Benchmark for Ca2Al2SiO7 (P-421m)

Band gap
- lab: 5.74 eV (optical gap, tetragonal, powder, host absorption edge, undoped, diffuse reflectance)
- calculated, r2SCAN: 5.08 eV
- calculated, HSE06: 6.09 eV

Formation energy
- lab: -3983.9 kJ/mol, or -3.4409 eV/atom (formation enthalpy, gehlenite, 298 K, calorimetry)
- calculated, r2SCAN: -3.299 eV/atom

Density
- lab: 3.038 g/cm³ (gehlenite, 298 K)
- lab: 3.04 g/cm³ (gehlenite, from specific gravity)
- lab: 3.0387 g/cm³ (melilite, 298 K, X-ray density)
- calculated, r2SCAN: 3.07 g/cm³